Compound & Symmetry & Method & Al 3p orbital occupancy per atom & Aluminum 3p band centre (filled states only, Fermi level at zero) [eV] \\
\hline
Ag3GaAl4 & Pmn21 & r²SCAN & 2.2 & -4.04 \\